First-principles data

Calculations on Sr2MgAg (P4mm) with DFT-HSE06 (remark: without LO-TO splitting) yield a highest zone-center phonon of 191 cm-1.

Calculations on CoCa3C4 (C2/m) with DFT (LDA) (remark: without LO-TO splitting) yield a highest zone-center phonon of 1668 cm-1.

With DFT-PBEsol, we obtain for Ga2NiRhCa (I-4m2) (remark: without LO-TO splitting) a highest zone-center phonon of 269 cm-1.

Calculations on Sn2Al4Ca3 (P-62m) with MACE-MPA-0 (machine-learned potential) (remark: without LO-TO splitting) yield a highest zone-center phonon of 225 cm-1.

Calculations on A15 RhNb3 with DFT-r2SCAN (remark: without LO-TO splitting) yield a highest zone-center phonon of 304 cm-1.

With HISS, we obtain for Co3ScB (Pm-3m) (remark: doubtful; without LO-TO splitting) a highest zone-center phonon of 625 cm-1.

With HSE03, we obtain for Zn2AgCu2Ca (P-3m1) (remark: without LO-TO splitting) a highest zone-center phonon of 190 cm-1.

Calculations on Ca3GeF2 (Cmcm) with DFT-PBEsol (remark: without LO-TO splitting) yield a highest zone-center phonon of 440 cm-1.

With DFT-r2SCAN, we obtain for In3MgBa2 (Cm) (pressure: 1 GPa) (remark: without LO-TO splitting) a highest zone-center phonon of 222 cm-1.

Calculations on FeZrBa2O6 (Fm-3m) with PET-OMat-S (machine-learned potential) (remark: without LO-TO splitting) yield a highest zone-center phonon of 612 cm-1.

With DFT-HSE06, we obtain for SrCuP (P63/mmc) (on the lattice of BaCuP) (remark: without LO-TO splitting) a highest zone-center phonon of 205 cm-1.

Calculations on ZnPdAu2 (P4/mmm) with SOGGA (remark: without LO-TO splitting) yield a highest zone-center phonon of 196 cm-1.

Calculations on Sn2Ta2S7Se (P3m1) (+1.5% [11-20] uniaxial strain) with rVV10 (remark: without LO-TO splitting) yield a highest zone-center phonon of 352 cm-1.

Calculations on Pt3Hf5 (P-4m2) (fixed Ti5Pt3 cell) with DFT-PBEsol (remark: without LO-TO splitting) yield a highest zone-center phonon of 281 cm-1.

Calculations on Cd2HgZnSe3S (Pmm2) (-2.4% biaxial strain in the (001) plane) with PET-MAD-S 1.6 (machine-learned potential) (remark: without LO-TO splitting) yield a highest zone-center phonon of 274 cm-1.

With DFT-HSE06, we obtain for Cd2SrK2S4 (C2/m) (fixed K2SrZn2S4 cell) (remark: without LO-TO splitting) a highest zone-center phonon of 322 cm-1.

Calculations on AgBaPSe3 (P21/m) with DFT-PBEsol (remark: without LO-TO splitting) yield a highest zone-center phonon of 319 cm-1.

With DFT-r2SCAN, we obtain for half-Heusler PtTiGe (biaxial ε∥ = -1.6%, (001) plane) (remark: without LO-TO splitting) a highest zone-center phonon of 258 cm-1.

Calculations on CdMg3O4 (Cmmm) (pressure: 5 GPa) with DFT-PBEsol (remark: without LO-TO splitting) yield a highest zone-center phonon of 592 cm-1.

Calculations on Hg2ZnTeSSe (P21) with PET-MAD-S 1.6 (machine-learned potential) (remark: without LO-TO splitting) yield a highest zone-center phonon of 287 cm-1.

With DFT-r2SCAN, we obtain for ZnHgCd2S4 (P-4m2) (remark: without LO-TO splitting) a highest zone-center phonon of 301 cm-1.

Calculations on alpha-Cu4Ti with DFT-r2SCAN (remark: without LO-TO splitting) yield a highest zone-center phonon of 277 cm-1.

Calculations on Al4CdP4Se (R3m) with DFT-PBEsol (remark: without LO-TO splitting) yield a highest zone-center phonon of 450 cm-1.

Calculations on TaAgCl6 (R-3) (biaxial ε∥ = +1.5%, (0001) plane) with PET-OMAD-S+D3(BJ) (machine-learned potential) (remark: without LO-TO splitting) yield a highest zone-center phonon of 372 cm-1.